Crystal  Space group  Theory  Result
HfPtCuIn  F-43m  DFT (r2SCAN)  elastic constant C44 79.83 GPa; Poisson's ratio (Hill average) 0.384
CaH2CdO2Cl2  P3m1  MACE-MPA-0+D3(BJ) (machine-learned potential)  elastic constant C44 8.09 GPa; Poisson's ratio (Hill average) 0.342; longitudinal speed of sound in a polycrystal 4.069 km/s; transverse speed of sound in a polycrystal 1.993 km/s; elastic Debye temperature 267.1 K